gas-phase ion-pair formation e⁻ + Sc(vinyl)3 → Sc(vinyl)2⁺ + C2H3⁻ + e⁻; B2GP-PLYP-D3(BJ)//ωB97X-D3(BJ) (remark: not checked against measurements); thermochemical threshold energy at 0 K 8.59 eV
ionizing electron–Cr(CO)4(PH3) collision in the gas phase that yields the Cr(CO)4 cation, a neutral PH3 fragment and 2 free electrons; B2GP-PLYP-D3(BJ)//ωB97X-D3(BJ) (remark: not checked against measurements; a ground state's spin is unsure); thermochemical threshold energy at 0 K 9.57 eV
gas-phase dissociative ionization e⁻ + W(CO)4(NCMe) → W(CO)3(NCMe)⁺ + CO + 2 e⁻, NCMe: acetonitrile; r2SCAN-D4//ωB97X-D3(BJ) (remark: not checked against measurements); thermochemical threshold energy at 0 K 9.15 eV
the gas-phase dissociative electron attachment e⁻ + MoCl5(SH) → MoCl4(SH) + Cl⁻; CCSD(T)//ωB97X-D3(BJ) (remark: not checked against measurements; some of this molecule's thresholds have a large triples correction); thermochemical threshold energy at 0 K -2.39 eV
the gas-phase dissociative electron attachment e⁻ + CoMe(CO)3 → Co(CO)3 + CH3⁻; CCSD(T)//ωB97X-D3(BJ) (remark: not checked against measurements; some of this molecule's thresholds have a large triples correction; a ground state's spin is unsure; spin-contaminated); thermochemical threshold energy at 0 K 2.09 eV
gas-phase ion-pair formation e⁻ + WO2(NEt2)2 → WO(NEt2)2⁺ + O⁻ + e⁻; ωB97M-V//ωB97X-D3(BJ) (remark: not checked against measurements); thermochemical threshold energy at 0 K 11.81 eV
the gas-phase ion-pair formation e⁻ + HfCl4(OH2) → HfCl4⁻ + H2O⁺ + e⁻; CCSD(T)//ωB97X-D3(BJ) (remark: not checked against measurements); thermochemical threshold energy at 0 K 12.04 eV
the gas-phase dissociative electron attachment e⁻ + CoFCl(tmeda) → CoFCl⁻ + tmeda, tmeda: tetramethylethylenediamine; B2GP-PLYP-D3(BJ)//ωB97X-D3(BJ) (remark: not checked against measurements; spin-contaminated); thermochemical threshold energy at 0 K 0.29 eV
gas-phase dissociative ionization e⁻ + AsH(OiPr)2 → As(OiPr)2 + H⁺ + 2 e⁻; B2GP-PLYP-D3(BJ)//ωB97X-D3(BJ) (remark: not checked against measurements); thermochemical threshold energy at 0 K 16.39 eV
gas-phase dissociative ionization e⁻ + Hf(OMe)4(NMe3) → Hf(OMe)4⁺ + NMe3 + 2 e⁻; B2GP-PLYP-D3(BJ)//ωB97X-D3(BJ) (remark: not checked against measurements); thermochemical threshold energy at 0 K 10.02 eV
the gas-phase dissociative ionization e⁻ + La(OH)(OEt)2 → La(OEt)2⁺ + OH + 2 e⁻; PBE0-D3(BJ)//ωB97X-D3(BJ) (remark: not checked against measurements); thermochemical threshold energy at 0 K 9.71 eV
gas-phase dissociative ionization e⁻ + La(NH2)(OiPr)2 → La(OiPr)2 + NH2⁺ + 2 e⁻; ωB97M-V//ωB97X-D3(BJ) (remark: not checked against measurements); thermochemical threshold energy at 0 K 15.03 eV
gas-phase dissociative ionization e⁻ + As(NMe2)3 → As(NMe2)2 + NMe2⁺ (rearranged) + 2 e⁻; r2SCAN-D4//ωB97X-D3(BJ) (remark: not checked against measurements); thermochemical threshold energy at 0 K 8.14 eV
gas-phase ion-pair formation e⁻ + SeCl(OtBu) → SeCl⁻ + OtBu⁺ (rearranged) + e⁻; ωB97M-V//ωB97X-D3(BJ) (remark: not checked against measurements); thermochemical threshold energy at 0 K 5.79 eV
the gas-phase dissociative ionization e⁻ + ZrH(iPr)3 → ZrH(iPr)2 + iPr⁺ + 2 e⁻; r2SCAN-D4//ωB97X-D3(BJ) (remark: not checked against measurements); thermochemical threshold energy at 0 K 9.94 eV
the gas-phase ion-pair formation e⁻ + SnH3(hmds) → SnH3⁻ + hmds⁺ (rearranged) + e⁻, hmds: bis(trimethylsilyl)amido; ωB97M-V//ωB97X-D3(BJ) (remark: not checked against measurements); thermochemical threshold energy at 0 K 7.12 eV
gas-phase dissociative ionization e⁻ + AsH(NEtMe)2 → As(NEtMe)2 + H⁺ + 2 e⁻; r2SCAN-D4//ωB97X-D3(BJ) (remark: not checked against measurements); thermochemical threshold energy at 0 K 16.35 eV
gas-phase ion-pair formation e⁻ + CoCp(CO)(NMe3) → CoCp(CO)⁻ + NMe3⁺ + e⁻; B2GP-PLYP-D3(BJ)//ωB97X-D3(BJ) (remark: not checked against measurements; a ground state's spin is unsure; spin-contaminated); thermochemical threshold energy at 0 K 7.33 eV
gas-phase dissociative electron attachment e⁻ + As(NEt2)2(OH) → As(NEt2)2 + OH⁻; B2GP-PLYP-D3(BJ)//ωB97X-D3(BJ) (remark: not checked against measurements); thermochemical threshold energy at 0 K 1.85 eV
gas-phase dissociative electron attachment e⁻ + SeMe(NiPr2) → SeMe⁻ + NiPr2; PBE0-D3(BJ)//ωB97X-D3(BJ) (remark: not checked against measurements); thermochemical threshold energy at 0 K 0.27 eV
gas-phase dissociative electron attachment e⁻ + Sc(NMe2)3 → Sc(NMe2)2 + NMe2⁻; PBE0-D3(BJ)//ωB97X-D3(BJ) (remark: not checked against measurements); thermochemical threshold energy at 0 K 3.17 eV
ionizing electron–ScCl2(NiPr2) collision in the gas phase that yields the ScCl2 cation, a neutral NiPr2 fragment and 2 free electrons; ωB97M-V//ωB97X-D3(BJ) (remark: not checked against measurements); thermochemical threshold energy at 0 K 11.12 eV
gas-phase dissociative electron attachment e⁻ + YCl2(NMe2) → YCl(NMe2)⁻ + Cl; ωB97M-V//ωB97X-D3(BJ) (remark: not checked against measurements); thermochemical threshold energy at 0 K 4.40 eV
gas-phase dissociative electron attachment e⁻ + MgCl(NEtMe) → Mg(NEtMe)⁻ + Cl; ωB97M-V//ωB97X-D3(BJ) (remark: not checked against measurements); thermochemical threshold energy at 0 K 3.80 eV
reaction TaCl4(NiPr2)(g) + e⁻ → TaCl3(NiPr2)(g) + Cl⁻(g); ωB97M-V//ωB97X-D3(BJ) (remark: not checked against measurements); thermochemical threshold energy at 0 K 0.00 eV
the gas-phase dissociative ionization e⁻ + Co(EtCp)(OH) → Co(OH)⁺ + EtCp + 2 e⁻; PBE0-D3(BJ)//ωB97X-D3(BJ) (remark: not checked against measurements); thermochemical threshold energy at 0 K 11.38 eV
gas-phase dissociative ionization e⁻ + NbEtF4 → NbEtF3⁺ + F + 2 e⁻; CCSD(T)//ωB97X-D3(BJ) (remark: not checked against measurements); thermochemical threshold energy at 0 K 12.72 eV
gas-phase dissociative ionization e⁻ + MnCp(C2H4)(CO)2 → Mn(C2H4)(CO)2 + Cp⁺ + 2 e⁻; PBE0-D3(BJ)//ωB97X-D3(BJ) (remark: not checked against measurements; the double hybrid and the other functionals disagree); thermochemical threshold energy at 0 K 11.61 eV
the gas-phase dissociative electron attachment e⁻ + Sb(SMe)3 → Sb(SMe)2 + SMe⁻; ωB97M-V//ωB97X-D3(BJ) (remark: not checked against measurements); thermochemical threshold energy at 0 K 0.62 eV
the gas-phase ion-pair formation e⁻ + W(NMe2) → W⁻ + NMe2⁺ (rearranged) + e⁻; r2SCAN-D4//ωB97X-D3(BJ) (remark: not checked against measurements); thermochemical threshold energy at 0 K 8.31 eV
gas-phase ion-pair formation e⁻ + Fe(cod) → Fe⁻ + cod⁺ + e⁻, cod: 1,5-cyclooctadiene; r2SCAN-D4//ωB97X-D3(BJ) (remark: not checked against measurements); thermochemical threshold energy at 0 K 9.68 eV
gas-phase dissociative ionization e⁻ + Cu(nacnac)(SMe2) → Cu(SMe2)⁺ + nacnac + 2 e⁻, nacnac: N,N'-dimethyl-2,4-pentanediiminato; PBE0-D3(BJ)//ωB97X-D3(BJ) (remark: not checked against measurements); thermochemical threshold energy at 0 K 9.54 eV